Simulation summary

Formula & Symmetry & Method & Result & experiment \\
\hline
Gd$_{7}$Cu$_{16}$MnO$_{32}$ & #3 & r²SCAN+U & volume per atom 11.0 Å³/atom & - \\
Fe$_{2}$GaTe & #194 & DFT (PBEsol) & density 5.90 g/cc; signed distance to the hull of all other phases (positive above) 128 meV atom⁻¹; DOS at E$_{F}$ 0.68 per eV per atom & - \\
Sc$_{2}$O$_{3}$ & #60 & DFT (r2SCAN) & density 4.05 g/cc; signed distance to the hull of all other phases (positive above) 71 meV atom⁻¹; E$_{coh}$ 7.10 eV per atom & Sc2O3 (Ia-3): cohesive energy 7.07 eV per atom (heats of formation); Sc2O3 (cubic, Ia-3): density 3.905 g/cm³ \\
La6Sn6V5S22 & P-1 & r²SCAN+rVV10 & E$_{form}$ -1.53 eV per atom & - \\